Simulation summary

r2SCAN predicts that FeNi in P-6m2 has a reflectivity at 450 nm of 61 %, a reflectivity at 550 nm of 55 %, a reflectivity at 633 nm of 62 % and a reflectivity at 650 nm of 64 %.
r2SCAN predicts that Sr3Zn3Ge2 in Cmcm has a reflectivity at 450 nm of 47 %, a reflectivity at 550 nm of 50 %, a reflectivity at 633 nm of 47 % and a reflectivity at 650 nm of 47 %.
r2SCAN gives Sc6PTe3S2 in C2/m a reflectivity at 450 nm of 25 %, a reflectivity at 550 nm of 35 %, a reflectivity at 633 nm of 42 % and a reflectivity at 650 nm of 41 %.
r2SCAN+rVV10 predicts that Sc3BiSb2 in Immm has a reflectivity at 450 nm of 45 %, a reflectivity at 550 nm of 45 %, a reflectivity at 633 nm of 46 % and a reflectivity at 650 nm of 46 %.